Within LAK on r2SCAN geometries, an O atom (bonded to 2 In and 1 Zn; to 3 In and 1 Zn without the defect; 3.61 Å from the defect) at interstitial H (charge +1; as a hydroxyl; nearest metals Zn at 2.4 Å, In at 2.7 Å, In at 2.7 Å, Zn at 2.8 Å and In at 2.9 Å) in indium zinc oxide (amorphous, 2 In per 1 Zn) (remark: such values missed their lab check; a learned potential made the glass; includes a lasting rearrangement of the glass) is found to have a quadrupole coupling C_Q of ¹⁷O of -2.45 MHz. Within r2SCAN, an O atom (bonded to 4 In; 2.92 Å from the defect) at interstitial H (charge -1; as H on metal; nearest metals In at 1.9 Å, In at 2.0 Å, Ga at 2.6 Å, Ga at 3.1 Å and In at 3.1 Å) in amorphous multicomponent oxide with In, Ga and Zn cations in a mole ratio of 2:2:1 (remark: such values missed their lab check; a learned potential made the glass; usually not the lowest form at this charge) is found to have a quadrupole coupling C_Q of ¹⁷O of 2.47 MHz and a field-gradient asymmetry η of 0.88. An O atom (bonded to 1 Ga and 2 Zn; 3.45 Å from the defect) at an O vacancy holding two H (charge +2; as one H on metal and a hydroxyl; the missing O was bonded to 1 In, 1 Ga and 1 Zn; nearest metals In at 2.0 Å, Ga at 2.0 Å, Zn at 2.5 Å, Zn at 2.9 Å and Ga at 2.9 Å) in amorphous InGaZnO4 (cooled at 3 K/ps) was studied in HSE06 on r2SCAN geometries (remark: such values missed their lab check; a learned potential made the glass), where its quadrupole coupling C_Q of ¹⁷O equals 4.00 MHz. An O atom (bonded to 2 In and 2 Zn at 1.95 to 2.20 Å) in amorphous In-Zn oxide (In:Zn = 1:3) (defect-free, quenched sample 1) was studied in HSE06 on r2SCAN geometries (remark: such values missed their lab check; a learned potential made the glass), where its quadrupole coupling C_Q of ¹⁷O equals 2.90 MHz. Within HSE06 on r2SCAN geometries, an O atom (bonded to 1 Ga and 2 Zn at 1.84 to 1.98 Å) in amorphous Ga-Zn oxide (Ga:Zn = 1:5) (defect-free, quenched sample 2) (remark: such values missed their lab check; a learned potential made the glass) is found to have a quadrupole coupling C_Q of ¹⁷O of 4.31 MHz. An O atom (bonded to 1 In, 1 Ga and 1 Zn; to 1 In, 1 Ga and 2 Zn without the defect; 3.19 Å from the defect) at an O vacancy holding one H (charge +1; as H on metal; the missing O was bonded to 2 In and 2 Zn; nearest metals Zn at 1.7 Å, In at 2.5 Å, In at 2.7 Å, Zn at 2.8 Å and Ga at 3.1 Å) in amorphous multicomponent oxide with In, Ga and Zn cations in a mole ratio of 5:1:3 was studied in LAK on r2SCAN geometries (remark: such values missed their lab check; a learned potential made the glass; includes a lasting rearrangement of the glass), where its quadrupole coupling C_Q of ¹⁷O equals 5.78 MHz. Within r2SCAN, an O atom (bonded to 4 In; 3.54 Å from the defect) at an O vacancy holding one H (charge -1; as H on metal; the missing O was bonded to 1 In and 2 Ga; nearest metals Ga at 1.8 Å, In at 2.1 Å, Ga at 2.7 Å, In at 3.2 Å and Zn at 3.3 Å) in amorphous multicomponent oxide with In, Ga and Zn cations in a mole ratio of 2:1:1 (remark: such values missed their lab check; a learned potential made the glass; it may ionize in a larger cell; metals trap two of the electrons, and in HSE06 such forms are almost never as stable as charge +1; includes a lasting rearrangement of the glass) is found to have a quadrupole coupling C_Q of ¹⁷O of -2.48 MHz and a field-gradient asymmetry η of 0.17. An O atom (bonded to 3 In and 1 Zn; to 2 In and 2 Zn without the defect; 3.20 Å from the defect) at interstitial H (charge +1; as a hydroxyl; nearest metals Zn at 2.4 Å, Zn at 2.4 Å, In at 2.7 Å, In at 2.8 Å and In at 2.8 Å) in amorphous multicomponent oxide with In, Ga and Zn cations in a mole ratio of 2:1:3 was studied in HSE06 on r2SCAN geometries (remark: such values missed their lab check; a learned potential made the glass), where its quadrupole coupling C_Q of ¹⁷O equals 1.99 MHz. An O atom (bonded to 3 In and 1 Zn; 3.96 Å from the defect) at an O vacancy (charge +2; the missing O was bonded to 3 In and 2 Zn; nearest metals In at 2.0 Å, In at 2.4 Å, Zn at 2.5 Å, Zn at 2.7 Å and In at 2.7 Å) in indium zinc oxide (amorphous, 1 In per 1 Zn) was studied in HSE06 on r2SCAN geometries (remark: such values missed their lab check; a learned potential made the glass), where its quadrupole coupling C_Q of ¹⁷O equals 3.77 MHz. Within LAK on r2SCAN geometries, an O atom (bonded to 2 In and 1 Ga; to 2 In and 2 Ga without the defect; 2.25 Å from the defect) at an O vacancy (charge 0; the missing O was bonded to 1 In and 2 Ga; nearest metals Ga at 1.6 Å, Ga at 1.8 Å, In at 2.2 Å, Ga at 3.2 Å and Ga at 3.5 Å) in indium gallium oxide (amorphous, 1 In per 2 Ga) (remark: such values missed their lab check; a learned potential made the glass) is found to have a quadrupole coupling C_Q of ¹⁷O of -4.87 MHz. Within LAK on r2SCAN geometries, an O atom (bonded to 1 In, 1 Ga and 2 Zn; 3.79 Å from the defect) at an O vacancy (charge +2; the missing O was bonded to 2 In and 2 Zn; nearest metals Zn at 2.0 Å, In at 2.4 Å, In at 2.4 Å, Zn at 3.0 Å and Ga at 3.4 Å) in amorphous multicomponent oxide with In, Ga and Zn cations in a mole ratio of 1:1:2 (remark: such values missed their lab check; a learned potential made the glass; includes a lasting rearrangement of the glass; the sign means little, as η is near 1) is found to have a quadrupole coupling C_Q of ¹⁷O of 3.54 MHz. Within HSE06 on r2SCAN geometries, an O atom (bonded to 3 In and 1 Zn; 3.32 Å from the defect) at an O vacancy (charge +2; the missing O was bonded to 3 In and 1 Ga; nearest metals Ga at 2.1 Å, In at 2.5 Å, In at 2.5 Å, In at 2.7 Å and In at 3.3 Å) in amorphous In-Ga-Zn oxide (In:Ga:Zn = 3:1:1) (remark: such values missed their lab check; a learned potential made the glass) is found to have a quadrupole coupling C_Q of ¹⁷O of 3.00 MHz.